First-principles data

compound, symmetry, method, volume [Å³ per atom]
Li2MgCdAs2, P-4m2, BEEF-vdW, 20.8
orthorhombic Br₃ClMgRb₂, No. 71, HSE06, 33.1
triclinic CdMg₃O₅Zn, No. 1, PBEsol, 12.6
triclinic Pd₅Se, No. 2, PBEsol, 14.9